Task: estimate the r²SCAN result for In5 Sr1 (10-10) (P6/mmm) (17.9 Å thick film).
Answer: ⟨dNN⟩ 3.120 Å, extent of the slab's atomic coordinates along the surface normal 16.46 Å and shortest interatomic distance d_min 2.982 Å

Task: estimate the PBE0 result for N replacing O (4-fold site) in O8 Si1 Zr3 (I-42m) (1 out of 32).
Answer: calculated energy gap between occupied and unoccupied states 2.933 eV, total magnetization of the cell 1 μ_B and largest atomic spin magnetic moment 0.582 μ_B

Q: What does DFT-LDA give for S substituting for I in SrHOI (P63mc) (1 in 8)?
A: The substitutional energy is 2.49 eV.

Task: estimate the BEEF-vdW result for B substituting for C in Ti4AuZnC2 (P-6m2) (1 in 8) (remark: doubtful: it includes the strain energy of another functional's geometry).
Answer: substitutional energy 1.29 eV

Q: What does HSE give for the (110) surface of M-YTaO4 (C2/c) (14.2 Å film)?
A: The EA is 1.02 eV.

Task: estimate the HSE result for cadmium(II) sulfide (010) (Pmmn) (12.7 Å thick film).
Answer: ionization potential 6.53 eV
Experiment gives CdS (P63mc) an ionisation energy of 7.21 eV.

Task: estimate the HSE result for Ca1 O5 Te1 Zn1 (010) (C2/c) (9.2 Å thick film).
Answer: calculated VBM–CBM gap 3.35 eV

Task: estimate the r2SCAN-L result for a neutral Pt vacancy (next to 2 Hf and 10 Pt) in HfPt8 (I4/mmm) (27-atom cell).
Answer: N(E) within ~0.4 eV of EF 0.795 states/eV per atom

Q: What does r²SCAN give for perovskite YVO3 (001) (Pnma) (5.2 Å thick film)?
A: The net magnetic moment μ is 0.40 Bohr magnetons per atom.

Task: estimate the r²SCAN result for ordered Ge0.5Si0.5O2 (P2221).
Answer: calculated largest energy gap near the Fermi level 5.320 eV and calculated energy gap between occupied and unoccupied states 5.320 eV

Q: What does r2SCAN+SOC give for a neutral Se vacancy in Cd2GeSe4 (I-42m) (35-atom cell, from the pure elements) (remark: doubtful: it includes the strain energy of another functional's geometry)?
A: The formation enthalpy is 2.01 eV.

Task: estimate the GGA-PBEsol result for Zn replacing Ni in Au1 Ni4 Sc1 (F-43m) (6.25% Zn doping).
Answer: N(E) within ~0.4 eV of EF 1.013 states/eV per atom

Task: estimate the HSE result for Nb substituting for Zr in Rb2ZrCl2I4 (C2/m) (1 in 4).
Answer: substitutional energy 2.64 eV

Q: What does MS1 give for the neutral Pd vacancy (site 3 of 4) in Hf1 Pd9 Sn2 (P4/mmm) (24-atom supercell, referenced to the pure elements) (remark: doubtful: it includes the strain energy of another functional's geometry)?
A: The formation enthalpy is 1.50 eV.

Task: estimate the PET-MAD-S 1.6 (machine-learned potential) result for a neutral Sb-on-Cd antisite in CdSb2 (I4122) (24-atom cell, Cd-rich).
Answer: formation enthalpy 1.25 eV

Task: estimate the r²SCAN result for Ga replacing In in Ag5 In1 (R32) (1 out of 4).
Answer: substitutional energy 0.28 eV

Q: What does HSE give for Ag2 Ba1 Hf1 Se4 (001) (I222) (12.7 Å thick film)?
A: The ionization potential is 5.54 eV.

Task: estimate the PBEsol+SOC result for Al1 In1 N4 Sc1 Y1 (P2/m).
Answer: calculated largest energy gap near the Fermi level 1.382 eV and calculated energy gap between occupied and unoccupied states 1.382 eV

Task: estimate the HSE12s result for Zr3C2 (Immm).
Answer: calculated VBM–CBM gap 0.00 eV

Q: What does MS0 give for a two-dimensional (2D) nanosheet of Br1 I1 O2 Y2 (P4mm) (1L nanosheet) (remark: doubtful)?
A: The ionization potential is 6.45 eV.

Task: estimate the HISS result for the (010) surface of LiSnBr3 (P21/m) (8.6 Å film).
Answer: calculated smallest direct gap 4.291 eV

Task: estimate the GGA-PBEsol result for neutral H at an interstitial site in Si3 Ti2 (Fmmm) (30-atom host supercell).
Answer: N(E) within ~0.4 eV of EF 0.351 states/eV per atom

Q: What does r²SCAN give for Ag2 Sn1 Te3 (010) (Fdd2) (13.5 Å thick film)?
A: The EA is 4.68 eV.

Task: estimate the r2SCAN+D3(BJ)-ATM result for Ta substituting for Al in AlSb (F-43m) (1 in 27).
Answer: total magnetization of the cell 2 μ_B and largest atomic spin magnetic moment 1.268 μ_B

Q: What does MGGAC give for As1 Hf1 Rh1 (Pnma) (remark: doubtful)?
A: The N(E) within ~0.4 eV of EF is 0.215 states/eV per atom.

Q: What does HSE03 give for Ca1 In2 Pd1 (001) (Cmcm) (15.5 Å thick film)?
A: The calculated VBM–CBM gap is 0.00 eV.

Q: What does HSE give for the (010) surface of fergusonite LuNbO4 (C2/c) (16.2 Å film)?
A: The E_surf is 1.24 J m-2.

Q: What does HISS give for Co1 Fe1 Ni2 (10-10) (P-3m1) (4.3 Å thick film)?
A: The net magnetic moment μ is 1.72 Bohr magnetons per atom.

Q: What does WC give for a (010)-oriented film of C5 Hf3 Nb1 V1 (thickness ≈ 9 Å, indices referred to the ordered cell)?
A: The electron work function is 3.70 eV.

Task: estimate the vdW-DF3-opt1 result for Ir replacing Nb in 2H-niobium(IV) sulfide (P63/mmc) (1 out of 8) (remark: doubtful: it includes the strain energy of another functional's geometry).
Answer: substitutional energy 1.78 eV

Task: estimate the r²SCAN result for Ta replacing Ni in L12 Ni3Fe (Pm-3m) (1 out of 24) (remark: doubtful).
Answer: total magnetization of the cell 39.79 μ_B

Task: estimate the TM result for AlInB6N6P2 (C2) (remark: doubtful: it includes the strain energy of another functional's geometry).
Answer: formation enthalpy -0.40 eV per atom